Simulation summary

At the rev-vdW-DF2 level, NH-covered Si-terminated C54-TiSi$_2$(111) (1.36 nm² cell) shows a work function at an adsorbate density of 0.7 nm⁻² of 4.43 eV and an average Bader charge per adsorbate at a coverage of 0.7 nm⁻² of -1.49 e.
According to DD-r²SCAN, a vacant O site in zircon-type ZrSiO$_4$ (in its lowest form at each charge) (remark: not checked against measurements) has a lowest principal value of the force dipole tensor at defect charge q = 0 (positive when it dilates the crystal) of -8.3 eV, an intermediate eigenvalue of the elastic dipole tensor in charge state 0 (positive for lattice expansion) of -3.5 eV and a maximum eigenvalue of the elastic dipole tensor P$_{ij}$ for q = 0 (positive = expansive) of -3.1 eV.
According to optB88-vdW//rev-vdW-DF2, WO(CH3)Cl3 adsorbed on W(110) (remark: the same calculation in rev-vdW-DF2 missed its lab check; some starts fell apart, so it may be short-lived) has a reaction energy of formation from solid tungsten and the gases CH$_4$, HCl, H$_2$O and H$_2$ of -4.67 eV.
According to r2SCAN, N on O's site in alpha-quartz SiO2 (P3221) (net spin 1 μB at charge 0 and 0 μB at charge -1) (remark: such values missed their lab check) has a spectral width of the emission at T = 0 K (e⁻ capture, initial q = 0) of 0.72 eV and an emission FWHM at 0 K for hole capture in charge state -1 of 0.68 eV.
At the CCSD(T)//ωB97X-D3(BJ) level, the gas-phase dissociation nPr → C2H5 + CH2 (parent molecule: propyl radical) (remark: not checked against measurements) shows a bond dissociation energy at 0 K of 4.15 eV.
At the r²SCAN-D4//ωB97X-D3(BJ) level, the gas-phase dissociative electron attachment e⁻ + InMe2(OCH2CF3) → InMe(OCH2CF3) + CH3⁻ (remark: not checked against measurements) shows a 0 K thermochemical threshold energy of 2.53 eV.
According to LAK on r²SCAN geometries, the metal atom (of those within 4 Å) whose 1s level changes most at interstitial H (charge +1) in amorphous In-Ga-Zn-O (In:Ga:Zn = 1:1:2) (remark: such values missed their lab check; a learned potential made the glass; some sites include a lasting rearrangement of the glass) has an average absolute value of e²qQ/h (C_Q) for ⁶⁷Zn at 12 such sites occupied by zinc of 22.5 MHz, a smallest absolute ⁶⁷Zn NQCC (C_Q) of 12 sites with Zn in that position of 13.0 MHz, a largest absolute ⁶⁷Zn NQCC (C_Q) of 12 sites with Zn in that position of 50.8 MHz and a standard deviation (1σ) of the magnitude of the ⁶⁷Zn quadrupolar coupling constant C_Q over 12 Zn sites of 10.5 MHz.
According to scalar-relativistic r²SCAN, an isolated Mn⁰–W⁰ atom pair (lowest electronic state found) has a HOMO level at 0.7 Å separation of -3.67 eV, a HOMO level at 0.8 Å separation of -3.45 eV, a HOMO level at 0.9 Å separation of -3.39 eV, a HOMO level at 1 Å separation of -3.40 eV, a HOMO level at 1.1 Å separation of -3.37 eV and a HOMO level at 1.2 Å separation of -3.28 eV.